Calculated properties

According to r²SCAN+U, trigonal barium monoferrite (P31m, #157) has a magnetic moment per atom of 0.00 μB/atom.

At the r²SCAN+rVV10 level, orthorhombic NaBr·H$_{2}$O (Pmma, #51) shows a magnetic moment per atom of 0.00 μB/atom.

At the PBE level, NaCl-type yttrium monoselenide shows a magnetic moment per atom of 0.00 μB/atom.

According to r²SCAN+rVV10, tetragonal MnNi$_{3}$P (P4/nmm, #129) has a magnetic moment per atom of 0.00 μB/atom.

At the r²SCAN+U level, monoclinic K$_{2}$MnAuBr$_{6}$ (P2$_{1}$/c, #14) shows a magnetic moment per atom of 0.40 μB/atom.

According to r2SCAN, hexagonal Sr$_{2}$CdF$_{6}$ (P$\bar{6}$2m, #189) has a magnetic moment per atom of 0.00 μB/atom.

According to r²SCAN+rVV10, orthorhombic Tl$_{3}$CuTe$_{2}$ (Pmn2$_{1}$, #31) has a magnetic moment per atom of 0.00 μB/atom.

At the r²SCAN+rVV10 level, monoclinic KNaTiO$_{3}$ (C2/c, #15) shows a magnetic moment per atom of 0.00 μB/atom.

At the r²SCAN+rVV10 level, rhombohedral Cu$_{3}$Hg(OH)$_{6}$Cl$_{2}$ (R$\bar{3}$m, #166) shows a magnetic moment per atom of 0.00 μB/atom.

At the r2SCAN level, NaEuIrH6 (F-43m) (remark: the magnetic order is undecided) shows a magnetic moment per atom of 0.78 μB/atom.

At the r²SCAN+U level, cubic strontium nickel tungstate shows a magnetic moment per atom of 0.00 μB/atom.

According to PBE, SrSiO3 (P212121) has a magnetic moment per atom of 0.00 μB/atom.